With PBEsol, we obtain for SnSrK₂Te₄ in I4̄2m, tetragonal ([100] axis strained uniaxially by +0.75%) (remark: doubtful) a mean electronic relative permittivity of 7.335 and a long-wavelength refractive index (mean over directions) of 2.708.
Calculations on InCrHf₂ in P4/mmm, tetragonal (uniaxial ε_[100] = +2.4%, ε_⊥ = 0) with r2SCAN (remark: doubtful: differences from other cells or methods may come from unequal k-meshes, smearings or other settings; without LO-TO splitting) yield a highest zone-center phonon of 212 cm⁻¹.
With r2SCAN, we obtain for AgCd2InSe2S2 in Fmm2 a density of 5.215 g/cm³, a mean distance to the nearest neighbour of 2.540 Å, a lattice constant a of 8.495 Å, a lattice constant b of 8.512 Å, a lattice constant c of 11.79 Å and a mean distance from the Ag site to its 4 nearest neighbours of 2.614 Å.
Calculations on orthorhombic perovskite ScLaO₃ (-0.8% (001) biaxial strain) with PBEsol yield a static dielectric constant of 30.6. In the lab, unstrained ScLaO3 (Pnma) shows a static permittivity of 30 (298 K).
With PBEsol, we obtain for Zr3Ti3Si2P in P-62m a formation energy of -1.03 eV per atom.
With r2SCAN+rVV10+SOC, we obtain for Sc₂S₂Se in R3̄m, rhombohedral a hole mass (harmonic mean over directions) of 0.528 m_e.
With rSCAN, we obtain for InKH₂ in Cmcm, orthorhombic a volume of 21.6 Å³ per atom.
Calculations on Hf3TaC4 in I4/mmm with PET-OMat-S (machine-learned potential) yield a shear modulus (Hill average) of 184.8 GPa, a Young's modulus (Hill average) of 445.5 GPa, an elastic constant C11 of 542.2 GPa, an elastic constant C12 of 105.7 GPa, an elastic constant C13 of 106.8 GPa and an elastic constant C33 of 546.2 GPa.
With r2SCAN, we obtain for SrZrF6 in Fm-3m a formation energy of -4.11 eV per atom.
With PBEsol, we obtain for fcc Au ([001] axis strained uniaxially by -1.5%) (remark: doubtful: the k-mesh, or the interpolation on it, may be too coarse) an energy relative to the unstrained cell of -0.509 meV/atom and a uniaxial stress, positive in tension of 0.019 GPa.
Calculations on InLuY₂Mg₂ in P3̄m1, trigonal (-0.75% (0001) biaxial strain) with PBEsol (remark: without LO-TO splitting) yield a highest zone-center phonon of 237 cm⁻¹.
With HSE06, we obtain for Ga₂PtRh₃ in P3̄m1, trigonal a lowest optical phonon at the zone centre (negative if imaginary) of 110.3 cm⁻¹.